DFT results

We ran LDA on Ti6MgS2 (#189) and found that its density of states within about 0.2 eV of the Fermi energy is 0.638 states/eV per atom.
We ran PBEsol on Ti2Co4AlIr (#123) and found that its density of states within about 0.2 eV of the Fermi energy is 0.742 states/eV per atom.
We ran r2SCAN on Sc5Co (#12) (+0.5% biaxial strain in the (001) plane) and found that its density of states within about 0.2 eV of the Fermi energy is 1.204 states/eV per atom, its ΔE vs. the undeformed cell is 0.339 meV atom⁻¹ and its average in-plane stress (tensile positive) is 0.650 GPa.
We ran LDA (VWN) on NiGe2 (#225) and found that its density of states within about 0.2 eV of the Fermi energy is 0.367 states/eV per atom and its mean magnitude of the group velocity on the Fermi surface is 8.023 10⁵ m/s.
We ran r2SCAN on WSiC2 (#160) (+0.8% uniaxial strain along [1-100]) and found that its density of states within about 0.2 eV of the Fermi energy is 0.389 states/eV per atom, its mean magnitude of the group velocity on the Fermi surface is 3.490 10⁵ m/s, its ΔE vs. the undeformed cell is 0.819 meV atom⁻¹ and its applied uniaxial stress (σ > 0 for tension) is 2.899 GPa.
We ran HSE06 on YPd2Sn2 (I4/mmm) (on the lattice of YPd2Ge2) and found that its density of states within about 0.2 eV of the Fermi energy is 0.327 states/eV per atom.
When A15 V3Pt (#223) (at 1.5 GPa) is calculated with PBEsol, the density of states within about 0.2 eV of the Fermi energy is 1.415 states/eV per atom.
We ran AM05 on FeCoB2 (#38) and found that its density of states within about 0.2 eV of the Fermi energy is 0.700 states/eV per atom, its mean magnitude of the group velocity on the Fermi surface is 1.975 10⁵ m/s, its spin polarisation of the electronic states near the Fermi level is -32.18 % and its maximum spin magnetic moment on a single atom is 0.814 μB.
We ran r2SCAN on HfZr2N (#71) (-1.5% biaxial strain in the (001) plane) and found that its density of states within about 0.2 eV of the Fermi energy is 0.505 states/eV per atom, its mean magnitude of the group velocity on the Fermi surface is 3.960 10⁵ m/s, its ΔE vs. the undeformed cell is 9.321 meV atom⁻¹ and its average in-plane stress (tensile positive) is -5.491 GPa.
When ordered Hf2.5Zr0.5C (#5) (on the lattice of Hf5ZrO2) is calculated with r2SCAN, the density of states within about 0.2 eV of the Fermi energy is 0.646 states/eV per atom.
When HfTa (Pm-3m) (-1.5% biaxial strain in the (001) plane) is calculated with r2SCAN-L, the density of states within about 0.2 eV of the Fermi energy is 1.870 states/eV per atom, the mean magnitude of the group velocity on the Fermi surface is 4.128 10⁵ m/s and the average in-plane stress (tensile positive) is -0.118 GPa.
When YNiIn (#189) (+1% biaxial strain in the (10-10) plane) is calculated with PBEsol, the density of states within about 0.2 eV of the Fermi energy is 0.811 states/eV per atom and the average in-plane stress (tensile positive) is 1.299 GPa.
When CuZn (#59) is calculated with WC, the density of states within about 0.2 eV of the Fermi energy is 0.268 states/eV per atom.
When Ta5WMo4 (P4/mmm) is calculated with r2SCAN, the density of states within about 0.2 eV of the Fermi energy is 0.721 states/eV per atom.
We ran WC on CoAgCu2 (#10) and found that its density of states within about 0.2 eV of the Fermi energy is 0.828 states/eV per atom, its mean magnitude of the group velocity on the Fermi surface is 3.112 10⁵ m/s, its spin polarisation of the electronic states near the Fermi level is -60.89 % and its maximum spin magnetic moment on a single atom is 1.484 μB.
We ran LAK on TaV4W5 (#123) and found that its density of states within about 0.2 eV of the Fermi energy is 0.800 states/eV per atom.